Calculated properties

formula & space group & case & functional & calculated E_g^dir [eV] & lab value \\
\hline
chalcopyrite silver aluminium selenide & I-42d & at the lattice parameters of AgGaSe2 & HSE & 2.119 & unstrained AgAlSe2 (chalcopyrite, I-42d): band gap 2.55 eV \\